First-principles data

formula	case	method	remark	molecular adsorption energy (negative if bound) [eV]
bare TiN(100) surface	bis(ethylcyclopentadienyl)ruthenium adsorbed on a full inhibitor layer of 2,2,6,6-tetramethyl-3,5-heptanedione (enol) (bound by Hthd → C11H19O2* + ½ H2; 1.7 per nm²), 1.78 nm² cell	r²SCAN+rVV10	not checked against measurements; its electronic state is in doubt	-0.72
amorphous HfO2 with 6.7 F per nm²	MoCl5 adsorbed on a full inhibitor layer of butanethiol (bound by BuSH + F* → C4H9S* + HF; 4.2 per nm²), 1.19 nm² cell	HSE06-D3(BJ)//r²SCAN+rVV10	not checked against measurements; one patch of a glass that a learned potential made; the slab has a lower form	-0.80
clean Ru(0001)	(cyclopentadienyl)tris(dimethylamido)hafnium adsorbed on a full inhibitor layer of (dimethylamino)trimethylsilane (bound by SiMe3(NMe2) → SiC5H14N* + ½ H2; 1.9 per nm²), 1.57 nm² cell	rev-vdW-DF2//r²SCAN+rVV10	not checked against measurements	-0.65
clean Cu(111)	(2,4-dimethylpentadienyl)(ethylcyclopentadienyl)ruthenium adsorbed on a full inhibitor layer of butanethiol (bound by BuSH → C4H9S* + ½ H2; 6.1 per nm²), 1.48 nm² cell	optB88-vdW//r²SCAN+rVV10	not checked against measurements	-0.60
SiO2(101) (α-cristobalite, 4.9 single SiOH/nm²)	MoCl5 adsorbed on a full inhibitor layer of (dimethylamino)trimethylsilane (bound by SiMe3(NMe2) + H* → SiC3H9* + C2H7N; 2.5 per nm²), 1.63 nm² cell	optB88-vdW//r²SCAN+rVV10	not checked against measurements	-0.63
clean W(110)	SiH3(NSi2H6) adsorbed on a full inhibitor layer of aniline (bound by aniline → C6H6N* + ½ H2; 2.7 per nm²), 1.48 nm² cell	optB88-vdW//r²SCAN+rVV10	not checked against measurements; it binds more strongly between the inhibitors	-0.79